Computed values

At the PET-OMAD-S+D3(BJ) (machine-learned potential) level, YInAl2N4 (I-4) (+4.5% biaxial strain in the (001) plane) shows an E(ε) − E(0) of 13.10 meV atom⁻¹ and an average in-plane normal stress (+ tensile, − compressive) of 2.842 GPa.
At the vdW-DF3-opt1 level, CsMg4PAs2 (P4/mmm) (+2% biaxial strain in the (100) plane) shows an E(ε) − E(0) of 4.406 meV atom⁻¹ and an average in-plane normal stress (+ tensile, − compressive) of 1.352 GPa.
According to DFT-LDA, SiP (P-3m1) (+1% biaxial strain in the (0001) plane) has an E(ε) − E(0) of 1.674 meV atom⁻¹ and an average in-plane normal stress (+ tensile, − compressive) of 1.564 GPa.
At the PET-OMat-S+D3(BJ) (machine-learned potential) level, Al5BN6 (P31m) (+3% uniaxial strain along [0001], other dimensions held) shows an E(ε) − E(0) of 10.79 meV atom⁻¹ and a uniaxial normal stress (compression negative) of 12.00 GPa.